Q: What does PBEsol ΔSCF on r2SCAN+rVV10 geometries give for a surface Zr atom (bonded to 6 O, and to F of the adsorbate; 1.2 Å below the adsorbate-free surface's top heavy atom) beside intact adsorbed SF6 on bare m-ZrO$_{2}$($\bar{1}$11) surface (surface concentration Γ = 0.75 nm⁻²) (remark: its lab check passed, but had no case like this; its calibration, in a metal, may not carry over; less sure for a transition metal in a compound)?
A: The E$_{B}$(Zr 3d5/2) (adsorbate-free surface E$_{vac}$ = 0, calibrated to one experimental line) is 186.60 eV.